1. rutile magnesium fluoride (P4$_{2}$/mnm, No. 136): DFT (PBEsol) lowest optical-branch frequency at the BZ center (negative for an imaginary mode) 76.03 cm⁻¹, average κ$_{L}$ at 300 K 19.73 W/m-K, phonon thermal conductivity perpendicular to the c-axis at 300 K 16.34 W/m-K, lattice thermal conductivity parallel to c (300 K) 26.51 W/m-K, κ$_{l}$,avg (300 K, no isotope scattering) 19.99 W/m-K [measured: thermal conductivity = 14.7 W/(m K) (polycrystal, hot-pressed), thermal conductivity = 21 W/(m K) (single crystal, in the basal plane), thermal conductivity = 30 W/(m K) (single crystal, along c)]
2. gallium phosphide (GaP), at a pressure of 1 GPa: PBE+D3 (remark: doubtful) m$_{e}$* 0.32 m_0 [measured: GaP (F-43m): electron mass = 0.25 m_e (n-type, cyclotron mass, B along [100], pulsed-field cyclotron resonance)]